First-principles data

Q: What does r2SCAN+D3(BJ) give for a Ge dopant on a Cd site (GeCd) in ordered Mg$_{0.25}$Cd$_{0.25}$Zn$_{0.5}$O in #82 (1 in every 5 substituted) (remark: doubtful)?
A: The energy of substitution is 0.9 eV.

Task: estimate the DFT (PBEsol) result for P substituting for Se (site 2 of 2) in Y4InSe3 in I4/mmm (1 in 15).
Answer: energy of substitution 0.3 eV

Task: estimate the DFT (PBEsol) result for Sb substituting for Cd in chalcopyrite CdSiAs2 in I-42d (1 in 8).
Answer: energy of substitution 2.1 eV

Task: estimate the r2SCAN meta-GGA result for a substitutional In impurity (InNi) in fcc nickel (1 in every 27 substituted) (remark: doubtful: it includes the strain energy of another functional's geometry).
Answer: energy of substitution 0.5 eV

Q: What does PET-OMat-S (machine-learned potential) give for a Zn dopant on a Ga site (ZnGa) in Ga1 I4 Na3 in #139 (1 in every 4 substituted)?
A: The energy of substitution is 0.9 eV.

Task: estimate the r2SCAN meta-GGA result for an In dopant on a Si site (InSi) (site 1 of 5) in ordered Sn$_{0.1875}$Si$_{0.3125}$Ge$_{0.5}$ in #156 (1 in every 15 substituted).
Answer: energy of substitution 0.1 eV

Q: What does r2SCAN+SOC give for Ti substituting for Zr in ZrTa3Nb4 in P4/mmm (1 in 4) (remark: doubtful: it includes the strain energy of another functional's geometry)?
A: The energy of substitution is -0.2 eV.

Q: What does DFT (PBEsol) give for a Sb dopant on an As site (SbAs) (9-fold site) in As4 Rh6 Sc1 in #187 (1 in every 12 substituted)?
A: The energy of substitution is 0.6 eV.